With r²SCAN, we obtain for ZnCu₂Sc₆ [Immm, No. 71] a width of the energy range where the principal components of Re ε differ in sign of 0.00 eV and an average interband ε₂ between 800 and 2500 nm of 44.

With r²SCAN, we obtain for BaPt2Ga4 [Immm] a width of the energy range where the principal components of Re ε differ in sign of 0.00 eV and an average interband ε₂ between 800 and 2500 nm of 35.

With r²SCAN, we obtain for AlGa₆Mg₃ [Immm, No. 71] a width of the energy range where the principal components of Re ε differ in sign of 0.00 eV and an average interband ε₂ between 800 and 2500 nm of 84.

Calculations on Mo₃Sr₂As₃ [P6̄m2, No. 187] with r²SCAN yield a width of the energy range where the principal components of Re ε differ in sign of 0.23 eV and an average interband ε₂ between 800 and 2500 nm of 6.8.

With r²SCAN, we obtain for ZnAu₂LaGe [I4̄m2, No. 119] a width of the energy range where the principal components of Re ε differ in sign of 0.00 eV and an average interband ε₂ between 800 and 2500 nm of 33.

Calculations on Ag₅CuMg₂ [Pbam, No. 55] with r²SCAN yield a width of the energy range where the principal components of Re ε differ in sign of 0.00 eV and an average interband ε₂ between 800 and 2500 nm of 4.0.

With r2SCAN+rVV10, we obtain for BiY₄As₂Se [P2/m, No. 10] a width of the energy range where the principal components of Re ε differ in sign of 0.00 eV and an average interband ε₂ between 800 and 2500 nm of 2.4.

Calculations on SrScIn4O8 [R3m] with r²SCAN yield a width of the energy range where the principal components of Re ε differ in sign of 0.00 eV and an average interband ε₂ between 800 and 2500 nm of 1.2.

Calculations on InPd₂Tb₂ [P4/mbm, No. 127] with r²SCAN yield a width of the energy range where the principal components of Re ε differ in sign of 0.00 eV and an average interband ε₂ between 800 and 2500 nm of 42.

Calculations on In₂Ni₃Mg₂ [R3m, No. 160] with r²SCAN yield a width of the energy range where the principal components of Re ε differ in sign of 0.00 eV and an average interband ε₂ between 800 and 2500 nm of 35.

With r²SCAN, we obtain for BaAu3Ga4 [P4/mmm] a width of the energy range where the principal components of Re ε differ in sign of 0.00 eV and an average interband ε₂ between 800 and 2500 nm of 37.

Calculations on GaIn₂Pd₄Ca [R3̄m, No. 166] with r²SCAN yield a width of the energy range where the principal components of Re ε differ in sign of 0.00 eV and an average interband ε₂ between 800 and 2500 nm of 28.